hybrid DFT (HSE06) gives a Nb dopant on a Hf site next to a Si dopant on a Hf site in monoclinic HfO2 (charge -2, spin 1/2, about C1 symmetry, nucleus: O with 3 Hf at 2.07 to 2.15 Å, 6.22 Å from the atom with the most spin) (remark: may be spin-contaminated) a net p spin on the atom (in its PAW sphere) of -0.017 electrons. rev-vdW-DF2 predicts that a bilayer of GaSe-type GaInTe2 (Te-Ga-In-Te from the bottom) in AbbA CaaC stacking (site order: bottom to top, uppercase = anion) (remark: not checked against measurements; sensitive to the choice of valence shells) has an energy relative to AbbA BccB stacking of 5.59 meV per unit cell and an interlayer spacing between the facing atomic planes of 3.331 Å. r²SCAN on r²SCAN+rVV10 geometries predicts that a surface O atom (bonded to Mo of the adsorbate; 3.4 Å above the adsorbate-free surface's top heavy atom) beside reacted MoF6 (split into F5MoO (with O from the slab, on In) and F (on In)) on In2O3(111) (bixbyite, clean surface) (at a coverage of 0.56/nm²) (remark: other products may be lower; less sure, as electrons probably drifted into a level that the hole pulls down) has a Bader charge of O (with the core hole, counting its charge) of -0.47 e. ωB97X-D3(BJ) predicts that the gas-phase oxidative addition RhCp(CO) + H2S → RhHCp(SH)(CO) has a Hirshfeld charge on the Rh in the product of 0.31 e.